Computed values

HSE06 run on ZrO2 (Pca21), interstitial Cl, with the pure elements as reservoirs (remark: a lower state may be missing; the guest may have taken a host atom's site; not checked against measurements) finished: formation energy ΔEf with the Fermi level at the center of the bandgap = 3.90 eV, lowest-formation-energy charge state at midgap = -1 e, formation energy at the VBM for charge state +1 = 2.22 eV, formation energy at the VBM for charge state -1 = 6.66 eV, formation energy at the VBM for charge state -2 = 11.59 eV
HSE06 run on monoclinic HZO (P21), Si_i, ordered structure, atoms exchanged with the bulk elements (remark: a lower state may be missing; not checked against measurements) finished: formation energy ΔEf with the Fermi level at the center of the bandgap = 1.01 eV, lowest-formation-energy charge state at midgap = 4 e, formation energy at the VBM for charge state +4 = -10.48 eV, formation energy at the VBM for charge state +2 = -2.42 eV, formation energy at the VBM for charge state 0 = 6.21 eV, formation energy at the VBM for charge state -2 = 16.01 eV
rev-vdW-DF2 with HSE06 band edges run on bixbyite scandium oxide, In_Sc, at the 8a Wyckoff position, CN = 6 (O), d_avg = 2.12 Å, Δμi = 0 for all exchanged species, referenced to the pure elements (remark: not checked against measurements) finished: formation energy ΔEf with the Fermi level at the center of the bandgap = 5.38 eV, lowest-formation-energy charge state at midgap = 0.00 e
rev-vdW-DF2 with HSE06 band edges run on GeSi3 (P-4m2), Pb on Si's site, an ordered alloy, on the 2g site with 2 Si + 2 Ge neighbours at a mean 2.38 Å, with the pure elements as reservoirs (remark: not checked against measurements) finished: formation energy ΔEf with the Fermi level at the center of the bandgap = 1.41 eV, lowest-formation-energy charge state at midgap = 0.00 e
HSE06 run on ZnInGaO₄ (R3m), B-for-Zn substitution, using elemental reference phases for the atomic chemical potentials (remark: not checked against measurements) finished: formation energy ΔEf with the Fermi level at the center of the bandgap = -1.79 eV, lowest-formation-energy charge state at midgap = 1 e, formation energy at the VBM for charge state +1 = -3.31 eV
rev-vdW-DF2 with HSE06 band edges run on cubic indium oxide, Mg_i, μi = μi(pure element) for every species (remark: a lower state may be missing; not checked against measurements) finished: formation energy ΔEf with the Fermi level at the center of the bandgap = -3.18 eV, lowest-formation-energy charge state at midgap = 2 e
HSE06 run on cuprite cuprous oxide, Cd_Cu, μi = μi(pure element) for every species (remark: not checked against measurements) finished: formation energy ΔEf with the Fermi level at the center of the bandgap = 1.02 eV, lowest-formation-energy charge state at midgap = 1 e, formation energy at the VBM for charge state +1 = 0.01 eV, formation energy at the VBM for charge state 0 = 1.28 eV, formation energy at the VBM for charge state -1 = 3.25 eV
rev-vdW-DF2 with HSE06 band edges run on α-gallium oxide (R-3c), Cr_i, μi = μi(pure element) for every species (remark: a lower state may be missing; an unsure finite-size correction; not checked against measurements) finished: formation energy ΔEf with the Fermi level at the center of the bandgap = -0.52 eV, lowest-formation-energy charge state at midgap = 3 e
HSE06 run on hafnon (hafnium silicate), Nb_Hf, μi = μi(pure element) for every species (remark: a hybrid suits this metal reservoir poorly; not checked against measurements) finished: formation energy ΔEf with the Fermi level at the center of the bandgap = 3.55 eV, lowest-formation-energy charge state at midgap = 1 e, formation energy at the VBM for charge state +1 = -0.06 eV, formation energy at the VBM for charge state 0 = 3.75 eV, formation energy at the VBM for charge state -1 = 9.26 eV
HSE06 run on wurtzite cadmium sulfide (P63mc), Ta_Cd, μi = μi(pure element) for every species (remark: a hybrid suits this metal reservoir poorly; not checked against measurements) finished: formation energy ΔEf with the Fermi level at the center of the bandgap = 0.53 eV, lowest-formation-energy charge state at midgap = 2 e, formation energy at the VBM for charge state +3 = -2.67 eV, formation energy at the VBM for charge state +2 = -1.70 eV, formation energy at the VBM for charge state +1 = -0.23 eV
r2SCAN with HSE06 band edges run on cubic perovskite strontium titanate, Cl_O, μi = μi(pure element) for every species (remark: not converged with the cell's size; not checked against measurements) finished: formation energy ΔEf with the Fermi level at the center of the bandgap = 2.23 eV, lowest-formation-energy charge state at midgap = 1 e
r2SCAN with HSE06 band edges run on 3C-silicon carbide, Zn_i, μi = μi(pure element) for every species (remark: a lower state may be missing; not checked against measurements) finished: formation energy ΔEf with the Fermi level at the center of the bandgap = 5.38 eV, lowest-formation-energy charge state at midgap = 2 e
r2SCAN+rVV10 with HSE06 band edges run on 2H-WS2 (P63/mmc), Cu on W's site, with the pure elements as reservoirs (remark: not checked against measurements) finished: formation energy ΔEf with the Fermi level at the center of the bandgap = 5.51 eV, lowest-formation-energy charge state at midgap = -1 e
HSE06 run on sapphire (alumina), Sn_Al, μi = μi(pure element) for every species (remark: not checked against measurements) finished: formation energy ΔEf with the Fermi level at the center of the bandgap = 5.98 eV, lowest-formation-energy charge state at midgap = 1 e, formation energy at the VBM for charge state +1 = 1.92 eV, formation energy at the VBM for charge state -1 = 13.56 eV
rev-vdW-DF2 with HSE06 band edges run on tetragonal perovskite barium titanate, Mo_i, μi = μi(pure element) for every species (remark: the perfect host is probably unstable at 0 K; a lower state may be missing; an unsure finite-size correction; not checked against measurements) finished: formation energy ΔEf with the Fermi level at the center of the bandgap = 2.41 eV, lowest-formation-energy charge state at midgap = 6 e
r2SCAN+rVV10 with HSE06 band edges run on 1T-hafnium disulfide (P-3m1), As_Hf, μi = μi(pure element) for every species (remark: not checked against measurements) finished: formation energy ΔEf with the Fermi level at the center of the bandgap = 5.40 eV, lowest-formation-energy charge state at midgap = -1 e
r2SCAN+rVV10 with HSE06 band edges run on zinc-blende cadmium telluride (F-43m), Pt_Cd, μi = μi(pure element) for every species (remark: not checked against measurements) finished: formation energy ΔEf with the Fermi level at the center of the bandgap = 2.30 eV, lowest-formation-energy charge state at midgap = 0.00 e
r2SCAN with HSE06 band edges run on cubic diamond (carbon), P_i, μi = μi(pure element) for every species (remark: a lower state may be missing; not checked against measurements) finished: formation energy ΔEf with the Fermi level at the center of the bandgap = 15.04 eV, lowest-formation-energy charge state at midgap = 0.00 e
r2SCAN with HSE06 band edges run on ferroelectric lithium tantalate, Si_Ta, μi = μi(pure element) for every species (remark: not checked against measurements) finished: formation energy ΔEf with the Fermi level at the center of the bandgap = 3.23 eV, lowest-formation-energy charge state at midgap = -1 e
HSE06 run on zinc-blende indium phosphide, B_In, μi = μi(pure element) for every species (remark: not checked against measurements) finished: formation energy ΔEf with the Fermi level at the center of the bandgap = 1.75 eV, lowest-formation-energy charge state at midgap = 0.00 e, formation energy at the VBM for charge state 0 = 1.75 eV
rev-vdW-DF2 with HSE06 band edges run on m-hafnium oxide, B_Hf, μi = μi(pure element) for every species (remark: not checked against measurements) finished: formation energy ΔEf with the Fermi level at the center of the bandgap = 5.29 eV, lowest-formation-energy charge state at midgap = -1 e
r2SCAN with HSE06 band edges run on anatase titanium dioxide, Ge_Ti, μi = μi(pure element) for every species (remark: not checked against measurements) finished: formation energy ΔEf with the Fermi level at the center of the bandgap = 4.88 eV, lowest-formation-energy charge state at midgap = 0.00 e
r2SCAN with HSE06 band edges run on YAG (Y3Al5O12) (Ia-3d), B on Y's site, with the pure elements as reservoirs (remark: not checked against measurements) finished: formation energy ΔEf with the Fermi level at the center of the bandgap = 6.95 eV, lowest-formation-energy charge state at midgap = 0.00 e
HSE06 run on molybdenite (molybdenum disulfide) (P63/mmc), C_S, μi = μi(pure element) for every species (remark: not checked against measurements) finished: formation energy ΔEf with the Fermi level at the center of the bandgap = 3.87 eV, lowest-formation-energy charge state at midgap = -1 e, formation energy at the VBM for charge state 0 = 3.92 eV, formation energy at the VBM for charge state -1 = 4.59 eV